DFT results

According to DD-RSH-CAM, InSe (indium monoselenide) (P4₁2₁2, #92) has an optical absorption threshold at 10 per micron of 2.617 eV, a reflectance at 589 nm of 23.93 %, a n(589 nm) of 2.915, an extinction coefficient k at 589 nm of 0.000, a n(193 nm) of 1.562 and an extinction coefficient k at 193 nm of 1.699.
According to HSE06+D3, BiSeBr (P21/m) (on the lattice of BiSeI) has an optical absorption threshold at 10 per micron of 3.239 eV, a reflectance at 589 nm of 21.79 %, a n(589 nm) of 2.751, an extinction coefficient k at 589 nm of 0.000, a n(193 nm) of 0.836 and an extinction coefficient k at 193 nm of 2.345.
According to HSE06 hybrid DFT, NbTaLu₂O₈ (P2, #3) (in the Gd₂TaNbO₈ lattice) has an optical absorption threshold at 10 per micron of 5.655 eV, a reflectance at 589 nm of 13.87 %, a n(589 nm) of 2.187, an extinction coefficient k at 589 nm of 0.000, a n(193 nm) of 2.980 and an extinction coefficient k at 193 nm of 0.898.
At the r2SCAN meta-GGA level, Ag2Li2TiS4 (I-42m) (-2% uniaxial strain along [001]) shows an optical absorption threshold at 10 per micron of 2.514 eV, a reflectance at 589 nm of 25.00 %, a n(589 nm) of 3.000, an extinction coefficient k at 589 nm of 0.014, a n(193 nm) of 1.978 and an extinction coefficient k at 193 nm of 0.915.
According to r2SCAN+rVV10, Al₄InBP₆ (Cm, #8) has an optical absorption threshold at 10 per micron of 3.310 eV, a reflectance at 589 nm of 28.00 %, a n(589 nm) of 3.247, an extinction coefficient k at 589 nm of 0.046, a n(193 nm) of 1.615 and an extinction coefficient k at 193 nm of 2.937.
According to HSE06 hybrid DFT, H₄Pb₂CuO₄I₂ (P4mm, #99) has an optical absorption threshold at 10 per micron of 5.469 eV, a reflectance at 589 nm of 11.23 %, a n(589 nm) of 2.008, an extinction coefficient k at 589 nm of 0.000, a n(193 nm) of 2.958 and an extinction coefficient k at 193 nm of 0.784.
According to B3PW91, TlLi₂Cl₅ (I4mm, #107) has an optical absorption threshold at 10 per micron of 4.521 eV, a reflectance at 589 nm of 5.016 %, a n(589 nm) of 1.577, an extinction coefficient k at 589 nm of 0.000, a n(193 nm) of 1.745 and an extinction coefficient k at 193 nm of 0.344.
At the mBJ level, AgAlGeS4 (I-4) shows an optical absorption threshold at 10 per micron of 3.559 eV, a reflectance at 589 nm of 15.89 %, a n(589 nm) of 2.326, an extinction coefficient k at 589 nm of 0.000, a n(193 nm) of 2.220 and an extinction coefficient k at 193 nm of 1.321.
According to TASK, Ga₃Sc₅N₈ (C222, #21) has an optical absorption threshold at 10 per micron of 3.274 eV, a reflectance at 589 nm of 23.46 %, a n(589 nm) of 2.878, an extinction coefficient k at 589 nm of 0.005, a n(193 nm) of 2.802 and an extinction coefficient k at 193 nm of 1.543.
At the HSE06 hybrid DFT level, Ag₄C₄N₄Te₃S (Pm, #6) (biaxially strained by +3% in the (001) plane) shows an optical absorption threshold at 10 per micron of 3.395 eV, a reflectance at 589 nm of 13.65 %, a n(589 nm) of 2.172, a n(193 nm) of 1.540 and an extinction coefficient k at 193 nm of 1.321.
At the WC level, KNbO₃ (potassium niobate) (Pm3̄m, #221) shows an optical absorption threshold at 10 per micron of 2.398 eV, a reflectance at 589 nm of 25.43 %, a n(589 nm) of 3.034, an extinction coefficient k at 589 nm of 0.011, a n(193 nm) of 1.874 and an extinction coefficient k at 193 nm of 0.524. In the lab, KNbO3 (Amm2) shows a refractive index of 2.2 (single crystal, at 633 nm).
At the HSE06 hybrid DFT level, ZnBa₃Se₄ (R3̄c, #167) shows an optical absorption threshold at 10 per micron of 3.522 eV, a reflectance at 589 nm of 16.46 %, a n(589 nm) of 2.365, an extinction coefficient k at 589 nm of 0.000, a n(193 nm) of 2.408 and an extinction coefficient k at 193 nm of 1.847.
At the HSE12s level, Cs2CdPH (P21/m) shows an optical absorption threshold at 10 per micron of 2.426 eV, a reflectance at 589 nm of 21.43 %, a n(589 nm) of 2.724, an extinction coefficient k at 589 nm of 0.007, a n(193 nm) of 1.740 and an extinction coefficient k at 193 nm of 1.234.
At the r2SCAN meta-GGA level, Zn₃BeTeS₃ (Ima2, #46) shows an optical absorption threshold at 10 per micron of 3.706 eV, a reflectance at 589 nm of 20.38 %, a n(589 nm) of 2.646, an extinction coefficient k at 589 nm of 0.017, a n(193 nm) of 2.415 and an extinction coefficient k at 193 nm of 2.421.
According to B3PW91, MoS₂ (molybdenum disulphide) (P6̄m2, #187) has an optical absorption threshold at 10 per micron of 2.664 eV, a reflectance at 589 nm of 32.73 %, a n(589 nm) of 3.675, a n(193 nm) of 2.706 and an extinction coefficient k at 193 nm of 2.318. In experiments on MoS2 (hexagonal, P63/mmc), the refractive index is 4.7 (at 589 nm, single value for anisotropic crystal).
According to ωB97X, YScCO (P63mc) (on the lattice of YAlCO) has an optical absorption threshold at 10 per micron of 7.215 eV, a reflectance at 589 nm of 13.65 %, a n(589 nm) of 2.172, an extinction coefficient k at 589 nm of 0.000, a n(193 nm) of 2.656 and an extinction coefficient k at 193 nm of 0.000.
At the DD-r2SCANH level, NaFr₃BrCl₃ (Amm2, #38) shows an optical absorption threshold at 10 per micron of 7.757 eV, a reflectance at 589 nm of 4.617 %, a n(589 nm) of 1.547, an extinction coefficient k at 589 nm of 0.000, a n(193 nm) of 1.720 and an extinction coefficient k at 193 nm of 0.000.
According to DFT (PBEsol), Ba₃As₂S₈ (P3̄m1, #164) (biaxially strained by -0.75% in the (0001) plane) has an optical absorption threshold at 10 per micron of 2.838 eV, a reflectance at 589 nm of 23.34 %, a n(589 nm) of 2.852, an extinction coefficient k at 589 nm of 0.206, a n(193 nm) of 2.109 and an extinction coefficient k at 193 nm of 2.218.
According to GW (G0W0 from r2SCAN), Al₂GaB₂P₅ (R3m, #160) (in the GaAl₂B₂As₅ lattice) has an optical absorption threshold at 10 per micron of 3.184 eV, a reflectance at 589 nm of 27.54 %, a n(589 nm) of 3.208, an extinction coefficient k at 589 nm of 0.021, a n(193 nm) of 2.027 and an extinction coefficient k at 193 nm of 3.150.
At the r2SCAN-L level, LuYLi₂S₄ (I4̄m2, #119) shows an optical absorption threshold at 10 per micron of 3.233 eV, a reflectance at 589 nm of 20.59 %, a n(589 nm) of 2.661, an extinction coefficient k at 589 nm of 0.000, a n(193 nm) of 2.309 and an extinction coefficient k at 193 nm of 1.269.
At the HLE17 level, Ti3Pt3GeSi2 (Imm2) shows an optical absorption threshold at 10 per micron of 1.551 eV, a reflectance at 589 nm of 64.13 %, a n(589 nm) of 3.849, an extinction coefficient k at 589 nm of 4.406, a n(193 nm) of 1.462 and an extinction coefficient k at 193 nm of 2.720.
According to MS0, chalcopyrite silver aluminium selenide (I4̄2d, #122) has an optical absorption threshold at 10 per micron of 3.267 eV, a reflectance at 589 nm of 21.67 %, a n(589 nm) of 2.736, an extinction coefficient k at 589 nm of 0.114, a n(193 nm) of 2.528 and an extinction coefficient k at 193 nm of 1.521. Experimentally, it has a refractive index of 2.47 (chalcopyrite).
According to r2SCAN meta-GGA, Ca3N2 (P63/mmc) has an optical absorption threshold at 10 per micron of 2.574 eV, a reflectance at 589 nm of 21.59 %, a n(589 nm) of 2.729, an extinction coefficient k at 589 nm of 0.126, a n(193 nm) of 1.741 and an extinction coefficient k at 193 nm of 0.668.
At the HSE06 hybrid DFT level, Sn₃Cl₂Br₄ (P3̄m1, #164) shows an optical absorption threshold at 10 per micron of 3.827 eV, a reflectance at 589 nm of 16.45 %, a n(589 nm) of 2.365, an extinction coefficient k at 589 nm of 0.000, a n(193 nm) of 1.878 and an extinction coefficient k at 193 nm of 1.881.
According to DFT-LDA, AlAsSiS (P3m1, #156) (biaxially strained by +1% in the (0001) plane) has an optical absorption threshold at 10 per micron of 2.340 eV, a reflectance at 589 nm of 32.36 %, a n(589 nm) of 3.617, an extinction coefficient k at 589 nm of 0.273, a n(193 nm) of 1.579 and an extinction coefficient k at 193 nm of 3.043.
According to r2SCAN meta-GGA, AlBiCu₂Se₄ (I4̄2m, #121) has an optical absorption threshold at 10 per micron of 1.637 eV, a reflectance at 589 nm of 36.48 %, a n(589 nm) of 3.717, an extinction coefficient k at 589 nm of 1.075, a n(193 nm) of 1.797 and an extinction coefficient k at 193 nm of 1.581.
At the mBJ level, Cu₂B₂S₃Se (Pc, #7) (uniaxial strain ε = +3% along [100]) shows an optical absorption threshold at 10 per micron of 3.095 eV, a reflectance at 589 nm of 24.36 %, a n(589 nm) of 2.949, an extinction coefficient k at 589 nm of 0.000, a n(193 nm) of 2.675 and an extinction coefficient k at 193 nm of 1.001.
According to mBEEF, Sc₂BaTe₄O₁₂ (P1̄, #2) (uniaxial strain ε = -3.6% along [100]) has an optical absorption threshold at 10 per micron of 4.340 eV, a reflectance at 589 nm of 11.46 %, a n(589 nm) of 2.024, an extinction coefficient k at 589 nm of 0.000, a n(193 nm) of 2.227 and an extinction coefficient k at 193 nm of 1.232.
At the QSGW level, ZrPbAl₂O₆ (R3, #146) shows an optical absorption threshold at 10 per micron of 5.909 eV, a reflectance at 589 nm of 11.86 %, a n(589 nm) of 2.051, an extinction coefficient k at 589 nm of 0.000, a n(193 nm) of 2.408 and an extinction coefficient k at 193 nm of 0.345.
At the DD-r2SCANH level, CsTaF6 (R-3m) shows an optical absorption threshold at 10 per micron of 12.67 eV, a reflectance at 589 nm of 2.595 %, a n(589 nm) of 1.384, an extinction coefficient k at 589 nm of 0.000, a n(193 nm) of 1.428 and an extinction coefficient k at 193 nm of 0.000.
According to DFT (PBEsol), AgAlS₂ (silver aluminium sulfide) (Amm2, #38) (in the AgAlSe₂ lattice) has an optical absorption threshold at 10 per micron of 2.677 eV.
According to DFT (PBEsol), Cs₃ScF₆ (cesium hexafluoroscandate) (Fm3̄m, #225) (in the Rb₃ScF₆ lattice) has an optical absorption threshold at 10 per micron of 7.662 eV, a reflectance at 589 nm of 5.813 %, a n(589 nm) of 1.635, an extinction coefficient k at 589 nm of 0.000, a n(193 nm) of 1.874 and an extinction coefficient k at 193 nm of 0.000.